First-principles data

Pnma Rh2Si(010) with one adsorbed N atom per cell, 80 Å² surface cell / r2SCAN / d_Rh-N (mean, added atom–substrate bonds): 1.90 Å
annealed fcc Rh(100) surface with 7.8 randomly deposited N atoms per nm², ensemble average over 2 supercells, each 116 Å² in surface area / r2SCAN / d_Rh-N (mean, added atom–substrate bonds): 1.94 Å